{"formula": "ordered Mg0.25Zn0.75Se", "sg": "No. 215", "case": "Sb substitutional on Zn (Sb(Zn)), chemically ordered alloy", "xc": "DD-RSH-CAM", "emission width at 300 K (hole capture at charge 0) [eV]": 0.48}